Computed values

| Compound | Symmetry | Case | Theory | Remark | Result |
|---|---|---|---|---|---|
| CoNi2Hg | P4/mmm, no. 123 | - | PET-OMat-S (machine-learned potential) | - | GH 44.66 GPa; Young's modulus E in the Hill approximation 121.4 GPa; stiffness matrix element C11 197.6 GPa; stiffness matrix element C12 115.9 GPa; stiffness matrix element C13 128.7 GPa; stiffness matrix element C33 158.9 GPa |
| MgAg2TeSe4 | Imma | - | SevenNet-0 (machine-learned potential) | - | GH 14.37 GPa; Young's modulus E in the Hill approximation 39.42 GPa; isotropic Poisson ratio (VRH) 0.372; vL (polycrystal) 3.389 km/s; aggregate shear-wave velocity VS 1.531 km/s; θD^el 180.4 K |
| Fe4Ir | I4/m, no. 87 | - | PET-OMat-S (machine-learned potential) | - | GH 87.64 GPa; Young's modulus E in the Hill approximation 218.1 GPa; stiffness matrix element C11 256.4 GPa; stiffness matrix element C12 70.29 GPa; stiffness matrix element C13 101.4 GPa; stiffness matrix element C33 221.5 GPa |
| Ru2Ta2C3 | C2/m, no. 12 | - | MACE-MPA-0 (machine-learned potential) | - | GH 98.04 GPa; Young's modulus E in the Hill approximation 253.7 GPa; isotropic Poisson ratio (VRH) 0.294; vL (polycrystal) 5.241 km/s; aggregate shear-wave velocity VS 2.831 km/s; θD^el 415.1 K |
| C10H8N2O2Te | P-1, no. 2 | - | SevenNet-l3i5+D3(BJ) (machine-learned potential) | doubtful: it relaxed to a cell whose proportions differ from the given one's by over 8% | GH 5.68 GPa; Young's modulus E in the Hill approximation 15.08 GPa; isotropic Poisson ratio (VRH) 0.328 |
| Mn3Ni | Pm-3n, no. 223 | - | MEAM (force field) | - | GH 63.88 GPa; Young's modulus E in the Hill approximation 167.1 GPa; stiffness matrix element C11 257.1 GPa; stiffness matrix element C12 89.04 GPa; stiffness matrix element C44 53.12 GPa; isotropic Poisson ratio (VRH) 0.308 |
| OsMn2Al3 | P4/mmm, no. 123 | - | SevenNet-0 (machine-learned potential) | - | GH 40.19 GPa; Young's modulus E in the Hill approximation 105.8 GPa; stiffness matrix element C11 104.3 GPa; stiffness matrix element C12 87.26 GPa; stiffness matrix element C13 86.97 GPa; stiffness matrix element C33 140.8 GPa |
| PbMn2SeTe2 | P3m1, no. 156 | - | SevenNet-0 (machine-learned potential) | not the ground state | GH 6.98 GPa; Young's modulus E in the Hill approximation 19.70 GPa; stiffness matrix element C11 49.77 GPa; stiffness matrix element C12 28.85 GPa; stiffness matrix element C13 27.92 GPa; stiffness matrix element C33 62.24 GPa |
| ScAl2Ga2N5 | C2, no. 5 | - | MACE-MPA-0 (machine-learned potential) | - | GH 84.24 GPa; Young's modulus E in the Hill approximation 215.3 GPa; largest normal-mode wavenumber at the simulation cell's Brillouin-zone center 756.5 cm^-1; ΔE relative to the Imm2 ordered structure (40% unlike pairs) -0.001 meV/atom; isotropic Poisson ratio (VRH) 0.278; vL (polycrystal) 7.939 km/s |
| In3BAs4 | Cm | - | PBEsol | - | GH 31.35 GPa; Young's modulus E in the Hill approximation 81.12 GPa; isotropic Poisson ratio (VRH) 0.294; theoretical Vickers hardness (Hv, empirical model) 4.734 GPa; vL (polycrystal) 4.343 km/s; aggregate shear-wave velocity VS 2.347 km/s |
| In2Al2NSb3 | Pmm2, no. 25 | - | PET-OMat-S (machine-learned potential) | - | GH 23.26 GPa; Young's modulus E in the Hill approximation 60.26 GPa; isotropic Poisson ratio (VRH) 0.296; vL (polycrystal) 3.954 km/s; aggregate shear-wave velocity VS 2.130 km/s; θD^el 236.4 K |
| Ir5Pt | Cmmm, no. 65 | - | SevenNet-l3i5 (machine-learned potential) | - | GH 103.7 GPa; Young's modulus E in the Hill approximation 281.4 GPa; isotropic Poisson ratio (VRH) 0.357; vL (polycrystal) 4.641 km/s; aggregate shear-wave velocity VS 2.187 km/s; θD^el 298.7 K |
| HgMg7S6Se2 | P3m1, no. 156 | - | SevenNet-l3i5 (machine-learned potential) | - | GH 17.62 GPa; Young's modulus E in the Hill approximation 47.44 GPa; stiffness matrix element C11 77.14 GPa; stiffness matrix element C12 43.38 GPa; stiffness matrix element C13 34.19 GPa; stiffness matrix element C33 85.89 GPa |
| ZnSb2Te | R3m, no. 160 | - | PET-OMAD-S+D3(BJ) (machine-learned potential) | - | GH 22.43 GPa; Young's modulus E in the Hill approximation 57.30 GPa; stiffness matrix element C11 69.89 GPa; stiffness matrix element C12 31.28 GPa; stiffness matrix element C13 25.71 GPa; stiffness matrix element C33 81.56 GPa |
| Co6PdNi | Pmm2 | - | MACE-MPA-0 (machine-learned potential) | - | GH 87.26 GPa; Young's modulus E in the Hill approximation 227.7 GPa; isotropic Poisson ratio (VRH) 0.304; vL (polycrystal) 5.769 km/s; aggregate shear-wave velocity VS 3.059 km/s; θD^el 450.3 K |
| KRuF2Cl2 | P4/mmm, no. 123 | - | MACE-MPA-0 (machine-learned potential) | - | GH 22.33 GPa; Young's modulus E in the Hill approximation 58.16 GPa; stiffness matrix element C11 143.9 GPa; stiffness matrix element C12 15.44 GPa; stiffness matrix element C13 13.05 GPa; stiffness matrix element C33 84.20 GPa |
| cesium hexafluorostannate | Fm-3m, no. 225 | - | PET-MAD-S 1.6 (machine-learned potential) | - | GH 18.53 GPa; Young's modulus E in the Hill approximation 41.46 GPa; stiffness matrix element C11 43.95 GPa; stiffness matrix element C12 5.19 GPa; stiffness matrix element C44 17.99 GPa; isotropic Poisson ratio (VRH) 0.118 |
| Mg3LaHf2 | P4/mmm, no. 123 | - | SevenNet-l3i5 (machine-learned potential) | - | GH 19.80 GPa; Young's modulus E in the Hill approximation 53.48 GPa; stiffness matrix element C11 85.86 GPa; stiffness matrix element C12 34.13 GPa; stiffness matrix element C13 55.48 GPa; stiffness matrix element C33 78.87 GPa |
| SbRhF6 | R-3, no. 148 | - | SevenNet-l3i5 (machine-learned potential) | - | GH 16.74 GPa; Young's modulus E in the Hill approximation 39.62 GPa; stiffness matrix element C11 38.20 GPa; stiffness matrix element C12 -1.42 GPa; stiffness matrix element C13 20.75 GPa; stiffness matrix element C33 55.09 GPa |
| HfSeTe | P3m1 | - | r2SCAN+rVV10 | - | GH 21.83 GPa; Young's modulus E in the Hill approximation 52.86 GPa; stiffness matrix element C11 99.96 GPa; stiffness matrix element C12 19.71 GPa; stiffness matrix element C13 8.86 GPa; stiffness matrix element C33 35.61 GPa |
| Co3Pt4Cu5 | P3m1, no. 156 | constrained to the Co3Ag4Cu5 lattice | SevenNet-0 (machine-learned potential) | - | GH 35.59 GPa; Young's modulus E in the Hill approximation 98.31 GPa; stiffness matrix element C11 232.4 GPa; stiffness matrix element C12 134.5 GPa; stiffness matrix element C13 81.84 GPa; stiffness matrix element C33 198.3 GPa |
| ZrCo5 | F-43m, no. 216 | - | SevenNet-l3i5 (machine-learned potential) | - | GH 58.70 GPa; Young's modulus E in the Hill approximation 159.6 GPa; stiffness matrix element C11 258.7 GPa; stiffness matrix element C12 153.7 GPa; stiffness matrix element C44 63.20 GPa; isotropic Poisson ratio (VRH) 0.359 |
| manganese carbodiimide | P63/mmc, no. 194 | - | HISS | not the ground state | GH 31.10 GPa; Young's modulus E in the Hill approximation 85.04 GPa; stiffness matrix element C11 140.0 GPa; stiffness matrix element C12 57.90 GPa; stiffness matrix element C13 76.95 GPa; stiffness matrix element C33 344.6 GPa |
| Sc3In3Sb2Se4 | P-1, no. 2 | - | PET-OMat-S (machine-learned potential) | - | GH 19.61 GPa; Young's modulus E in the Hill approximation 50.67 GPa; isotropic Poisson ratio (VRH) 0.292; vL (polycrystal) 3.522 km/s; aggregate shear-wave velocity VS 1.909 km/s; θD^el 212.2 K |